Simulation summary

Q: What does PBEsol give for the band of the bend of SiH bonded to Ge and two Si (mixed with the wag of PH2 bonded to Ge; 3 modes per cell) at the reacting site after the step PH3(g) → PH2* + H* (at two bonded surface atoms (bare Ge and bare Ge)) on Si(110) slab with H atoms on the remaining surface sites (1.3 nm² surface cell) (remark: not checked against measurements; the product may have lower forms; rough, from few k-points)?
A: The sum of the two in-plane components of the infrared intensity per cell is 550 km/mol.

Q: What does HSE06 on r2SCAN geometries give for an O atom (bonded to 4 In at 2.10 to 2.25 Å) in amorphous InGaO_x (In/Ga = 3/1) (pristine structure from quench run 5) (remark: such values missed their lab check; a learned potential made the glass)?
A: The NQCC C_Q for ¹⁷O is -2.37 MHz.

Q: What does ωB97X-D3(BJ) give for the gas-phase formation of WCl4I2 and HCl from WCl5I and HI by protonolysis?
A: The ΔS_rxn at 298 K and 1 bar is -5.3 J/(mol K) and the zero-point vibrational energy contribution to the heat of reaction is 1.5 kJ mol⁻¹.

Q: What does r2SCAN+rVV10 give for the band of the bend of OH bonded to Si (mixed with the Si-O stretch of OH bonded to Si; motion of the slab's own bonds; 2 modes per cell) at the reacting site before the step O-H* + SiMe3Cl → O-SiMe2Cl* + CH4 on α-cristobalite SiO2(101) slab bearing 4.9 single silanols (≡Si-OH) per square nanometer of surface (1.6 nm² surface cell) (remark: not checked against measurements)?
A: The surface-normal component of the infrared intensity per cell is 2.3 km/mol.

Task: estimate the r2SCAN on HSE06 geometries result for a Mg–Nb defect pair (Mg_Zr–Nb_Zr) in monoclinic ZrO2 (charge -2, spin 1/2, about C1 symmetry, nucleus: Nb with 7 O at 1.99 to 2.28 Å, part of the defect and with the most spin) (remark: not checked against measurements).
Answer: ⁹³Nb NQCC 116 MHz

Task: estimate the PBEsol + Landauer transport result for Ag solute at the bcc Mo Σ17(530)[001] STGB (Mo-site substitution, solute areal density 1.15 nm⁻²) (remark: the same calculation in r2SCAN missed its lab check on pure metals' clean boundaries; may not be converged).
Answer: RA_doped − RA_clean 0.006 fΩ m², resistance-area product 0.817 fΩ m², average electron reflection coefficient 50.3 % and areal Landauer conductance 0.6148 ×10¹⁵ S/m²

Q: What does r2SCAN+rVV10 give for the band of the C-C stretch of CH bonded to two C and Ru (the lower in wavenumber of 2 such; one mode per cell) at the reacting site after the step O-H* + RuCp2 → O-Ru(C5H5)* + CpH on OH-covered monoclinic HfO2(-111) (2.3 terminal OH nm⁻², 2.3 bridging OH nm⁻²) (1.3 nm² surface cell) (remark: not checked against measurements; the product may have lower forms)?
A: The surface-normal component of the infrared intensity per cell is 7.0 km/mol.

Task: estimate the harmonic transition-state theory on optB88-vdW//rev-vdW-DF2 result for the reaction Al(CH3)3* → Al(CH3)2* + CH3* on Al-terminated RuAl(100) precovered with 1.9 tmm per nm² (1.07 nm² cell, tmm: trimethylenemethane) (remark: the same calculation in rev-vdW-DF2 missed its lab check on clean surfaces' barriers).
Answer: log10(k_rev/s⁻¹) at 300 °C, per site at unit coverages 5.1

Q: What does transition-state theory with Eckart tunneling on ωB97M-V//ωB97X-D3(BJ) give for the gas-phase formation of Pt(HCOO)(CH3)(CO)2 and CH4 from Pt(CH3)2(CO)2 and HCOOH by protonolysis (remark: this method missed its lab check on rates)?
A: The log10 k at 100 °C (high-pressure limit, k in cm³ molecule⁻¹ s⁻¹) is -30.3, the log10 k at 200 °C (high-pressure limit, k in cm³ molecule⁻¹ s⁻¹) is -27.0, the log10 k at 300 °C (high-pressure limit, k in cm³ molecule⁻¹ s⁻¹) is -24.8 and the log10 k at 400 °C (high-pressure limit, k in cm³ molecule⁻¹ s⁻¹) is -23.3.

Task: estimate the HISS result for an As vacancy near the interface of Al2O3 on As-terminated GaAs(001) (9.4 Å into the GaAs from interface 1, the upper As-terminated (001) face of GaAs against Al2O3, at a site bonded to 4 Ga) (remark: one site in one model; the same calculation in HSE06 missed its lab check).
Answer: effective Hubbard correlation energy U of the defect at charge +2 -0.30 eV, effective Hubbard correlation energy U of the defect at charge +1 1.03 eV and effective Hubbard correlation energy U of the defect at charge 0 -0.09 eV

Q: What does r²SCAN give for Na migration by the vacancy mechanism in OsAl (Pm-3m) (on Al's site, paired with a vacancy of Al) (remark: in the lowest pair an atom of Os has filled the Al vacancy and left its own site empty)?
A: The Bader charge on Na in the most stable configuration is 0.74 e, the magnetic moment of the sodium atom in the minimum-energy configuration is 0 μ_B, the relaxation volume in the lowest-energy state is 3.1 Å3, the shortest Na–Os interatomic distance in the most stable configuration is 2.64 angstrom and the shortest Na–Al interatomic distance in the most stable configuration is 2.84 angstrom.

Task: estimate the HSE06 ΔSCF on r2SCAN geometries result for Zr replacing Sc in bixbyite Sc2O3 (charge -1, on the Sc site with 6 O at 2.08 to 2.16 Å, atom: Sc with 6 O at 2.06 to 2.36 Å, 3.4 Å from the defect) (remark: such values missed their lab check, which had only other elements).
Answer: ΔEB(Sc 2p) relative to the same site in the perfect lattice -2.30 eV and Sc 2p core-level shift with respect to the site-averaged pristine bulk value -2.33 eV

Task: estimate the HSE06 result for C on Al's site next to La on Al's site in α-Al2O3 (R-3c) (charge 0, spin 1/2, about C1 symmetry, nucleus: O with 1 C at 1.34 Å, 2 Al at 1.90 to 2.10 Å and 1 La at 2.19 Å, 1.34 Å from the atom with the most spin).
Answer: ¹⁷O A-tensor eigenvalue of smallest magnitude -22.8 MHz, intermediate-magnitude principal value of the ¹⁷O hyperfine tensor -23.9 MHz, ¹⁷O HFC principal value Aii (greatest in magnitude) -64.3 MHz and core spin-polarisation contribution to A_iso(¹⁷O) 8.59 MHz

Q: What does rev-vdW-DF2 give for a 3-layer stack of α-In2Se3 (fourfold side down) in AbBcA BaAcB AbBcA stacking (stacking notation starts at the bottom, capitals mark anions) (remark: not checked against measurements; rough, as the gap is nearly or fully closed; sensitive to the choice of valence shells)?
A: The binding energy per interface between layers is 17.51 meV/Å².

Q: What does RPBE-D3//r2SCAN+rVV10 give for SiF4 on a free-standing WS2 monolayer (adsorbed as the whole molecule, 0.72 per square nanometre) (remark: not checked against measurements)?
A: The Ead (negative values indicate attraction to the surface) is -0.24 eV.

Task: estimate the r²SCAN result for an In atom (bonded to 6 O; 3.73 Å from the defect) at an O vacancy holding two H (charge +2; as one H on metal and a hydroxyl; the missing O was bonded to 4 In; nearest metals In at 2.1 Å, In at 2.5 Å, In at 2.6 Å, In at 3.1 Å and In at 3.7 Å) in amorphous 3:1:1 indium-gallium-zinc oxide (remark: not checked against measurements; a learned potential made the glass; without the cell's charged background, about 0.2 eV higher per unit of positive charge; with the core hole its sign may differ).
Answer: initial-state In 1s core-level shift (CLS) from the mean In binding energy in the defect-free film 0.05 eV and initial-state contribution to the In 1s binding energy shift, referenced to the same atom with no defect present 0.00 eV